DFT results

Task: estimate the r2SCAN result for LaIrAsO [P4/nmm].
Answer: 450 nm reflectance 38 %, 550 nm reflectance 39 %, 633 nm reflectance 31 % and 650 nm reflectance 30 %